| compound | space group | case | method | remark | result |
|---|---|---|---|---|---|
| ZnRu2Y3(110) | P4/mmm | film thickness 7.2 Å | DFT (r2SCAN) | - | mean distance to the nearest neighbour 2.876 Å; distance between the film's outermost nuclei 4.940 Å; shortest distance between two atoms 2.741 Å |
| Al4AuPdY2(010) | Amm2 | film thickness 6.5 Å | DFT (r2SCAN) | - | mean distance to the nearest neighbour 2.681 Å; distance between the film's outermost nuclei 4.516 Å; shortest distance between two atoms 2.555 Å |
| CoIr3Ru | - | film with its surfaces parallel to the (001) planes, roughly 10 angstroms thick, using the ordered phase's crystallographic axes, outermost iridium atoms replaced by copper | DFT (PBEsol) | - | mean distance to the nearest neighbour 2.561 Å; height between the outermost atoms 8.065 Å; distance from a replaced site to the nearest atom of the rest of the film 2.599 Å |
| Al3PtCo2 | - | film with its surfaces parallel to the (110) planes, roughly 8 angstroms thick, using the ordered phase's crystallographic axes, outermost aluminum atoms replaced by gallium | DFT (PBEsol) | - | mean distance to the nearest neighbour 2.468 Å; height between the outermost atoms 6.332 Å; distance from a replaced site to the nearest atom of the rest of the film 2.466 Å |
| CaNiAl | Pbcm | (010) surface, 11.2 Å film | DFT (r2SCAN) | - | mean distance to the nearest neighbour 2.567 Å; distance between the film's outermost nuclei 10.37 Å; shortest distance between two atoms 2.322 Å |
| CuPtSc(100) | I4mm | film thickness 8.4 Å | DFT (r2SCAN) | - | mean distance to the nearest neighbour 2.655 Å; distance between the film's outermost nuclei 6.591 Å; shortest distance between two atoms 2.627 Å |
| Al6Cu2NiPt(010) | Cm | film thickness 6.2 Å | DFT (r2SCAN) | - | mean distance to the nearest neighbour 2.436 Å; distance between the film's outermost nuclei 4.320 Å; shortest distance between two atoms 2.348 Å |
| AgPdMgSr(11-20) | R3m | film thickness 11.5 Å | DFT (r2SCAN) | - | mean distance to the nearest neighbour 2.793 Å; distance between the film's outermost nuclei 9.231 Å; shortest distance between two atoms 2.577 Å |
| CoBaF6(11-20) | R-3m | film thickness 10.9 Å | DFT (r2SCAN) | - | mean distance to the nearest neighbour 1.958 Å; distance between the film's outermost nuclei 9.955 Å; shortest distance between two atoms 1.815 Å |
| MnCs2Br6 | - | film with its surfaces parallel to the (111) planes, roughly 12 angstroms thick, using the ordered phase's crystallographic axes, outermost cesium atoms replaced by rubidium | DFT (PBEsol) | - | mean distance to the nearest neighbour 2.691 Å; height between the outermost atoms 8.899 Å; distance from a replaced site to the nearest atom of the rest of the film 3.481 Å |
| CdHgTe2 | P3m1 | (11-20) surface, 6.9 Å film | hybrid DFT (HSE06) | - | mean distance to the nearest neighbour 2.780 Å; distance between the film's outermost nuclei 4.987 Å; shortest distance between two atoms 2.752 Å |
| VMo4Si3 | - | (101) film, about 11 Å thick (on the ordered crystal's own axes), with Nb for the outermost Mo | DFT (PBEsol) | - | mean distance to the nearest neighbour 2.496 Å; height between the outermost atoms 9.841 Å; distance from a replaced site to the nearest atom of the rest of the film 2.602 Å |
| ordered Ta2W2.5Mo0.5(110) | P4/mmm | film thickness 6.8 Å | DFT (r2SCAN) | - | mean distance to the nearest neighbour 2.730 Å; distance between the film's outermost nuclei 4.518 Å; shortest distance between two atoms 2.661 Å |
| Pd3CoFe2(110) | P4/mmm | film thickness 3.7 Å | DFT (r2SCAN) | - | mean distance to the nearest neighbour 2.555 Å; distance between the film's outermost nuclei 1.924 Å; shortest distance between two atoms 2.488 Å |
| Au2ThSi2(100) | I4/mmm | film thickness 8.6 Å | DFT (r2SCAN) | - | mean distance to the nearest neighbour 2.609 Å; distance between the film's outermost nuclei 6.715 Å; shortest distance between two atoms 2.338 Å |
| MoPt2Cu | P4/mmm | (110) surface, 5.8 Å film | DFT (r2SCAN) | - | mean distance to the nearest neighbour 2.666 Å; distance between the film's outermost nuclei 3.934 Å; shortest distance between two atoms 2.631 Å |
| AuMoTi2(110) | Fm-3m | film thickness 4.5 Å | DFT (r2SCAN) | - | mean distance to the nearest neighbour 2.562 Å; distance between the film's outermost nuclei 2.372 Å; shortest distance between two atoms 2.516 Å |
| ZrSnBr6(11-20) | R-3 | film thickness 17.1 Å | DFT (r2SCAN) | - | mean distance to the nearest neighbour 2.610 Å; distance between the film's outermost nuclei 17.22 Å; shortest distance between two atoms 2.488 Å |
| Ru5Zr4Y(110) | P4/mmm | film thickness 9.2 Å | DFT (r2SCAN) | - | mean distance to the nearest neighbour 2.721 Å; distance between the film's outermost nuclei 7.504 Å; shortest distance between two atoms 2.620 Å |
| Sc2Ag2C | - | (11-20) film, about 10 Å thick (on the ordered crystal's own axes), with Hf for the outermost Sc | DFT (PBEsol) | - | mean distance to the nearest neighbour 2.379 Å; height between the outermost atoms 8.148 Å; distance from a replaced site to the nearest atom of the rest of the film 2.085 Å |
| CuNiMg2(110) | Fm-3m | film thickness 6.5 Å | DFT (r2SCAN) | - | mean distance to the nearest neighbour 2.580 Å; distance between the film's outermost nuclei 4.529 Å; shortest distance between two atoms 2.490 Å |
| Y2NiIn | P4/mmm | (110) surface, 12.0 Å film | DFT (r2SCAN) | - | mean distance to the nearest neighbour 2.897 Å; distance between the film's outermost nuclei 9.784 Å; shortest distance between two atoms 2.647 Å |
| Mg2SrAs2(10-11) | P-3m1 | film thickness 10.1 Å | hybrid DFT (HSE06) | - | mean distance to the nearest neighbour 2.741 Å; distance between the film's outermost nuclei 8.139 Å; shortest distance between two atoms 2.588 Å |
| Ru2Si(010) | Pnma | film thickness 4.0 Å | DFT (r2SCAN) | - | mean distance to the nearest neighbour 2.415 Å; distance between the film's outermost nuclei 2.360 Å; shortest distance between two atoms 2.346 Å |
| HfPtSe2Te2 | Cm | sheet, 2 layers | r2SCAN+D3(BJ) | - | mean distance to the nearest neighbour 2.606 Å; height between the outermost atoms 9.751 Å; mean spacing of the layers 6.352 Å |
| CoHfGe(001) | Pnma | film thickness 3.6 Å | DFT (r2SCAN) | - | mean distance to the nearest neighbour 2.455 Å; distance between the film's outermost nuclei 2.170 Å; shortest distance between two atoms 2.336 Å |
| AlAuCa(10-10) | P-62m | film thickness 6.2 Å | DFT (r2SCAN) | - | mean distance to the nearest neighbour 2.748 Å; distance between the film's outermost nuclei 5.092 Å; shortest distance between two atoms 2.657 Å |
| VErO4(001) | I4_1/a | film thickness 8.3 Å | DFT (PBEsol) | - | mean distance to the nearest neighbour 1.808 Å; distance between the film's outermost nuclei 7.276 Å; shortest distance between two atoms 1.690 Å |
| Pd3MnMg2(10-10) | P-3m1 | film thickness 7.6 Å | DFT (PBEsol) | not the ground state | mean distance to the nearest neighbour 2.590 Å; distance between the film's outermost nuclei 6.436 Å; shortest distance between two atoms 2.500 Å |
| Mg7In2Ga2 | C2/m | (100) surface, 10.3 Å film | DFT (PBEsol) | - | mean distance to the nearest neighbour 2.817 Å; distance between the film's outermost nuclei 8.950 Å; shortest distance between two atoms 2.703 Å |
| PtSn3S8 | R-3m | freestanding sheet, 1-layer slab | HSE06+D3 | - | mean distance to the nearest neighbour 2.456 Å; height between the outermost atoms 2.947 Å; lattice constant a 7.221 Å |
| Cu2CrS4 | I-42m | sheet, 3 layers | r2SCAN+rVV10 | - | mean distance to the nearest neighbour 2.160 Å; height between the outermost atoms 12.54 Å; mean spacing of the layers 4.992 Å |